Task: estimate the r2SCAN result for SrGa2Al3 in C2/m.
Answer: resistivity–mean free path product along the worst axis 64.4 ×10⁻¹⁶ Ω m²

Q: What does r2SCAN give for Mg2Ag2Au3 in C2/m?
A: The resistivity–mean free path product along the worst axis is 13.1 ×10⁻¹⁶ Ω m².

Task: estimate the r2SCAN+rVV10 result for InZrS2 in P3m1.
Answer: resistivity–mean free path product along the worst axis 80.8 ×10⁻¹⁶ Ω m²

Task: estimate the r2SCAN result for Zr4PtC2 in Cmcm.
Answer: resistivity–mean free path product along the worst axis 57.8 ×10⁻¹⁶ Ω m²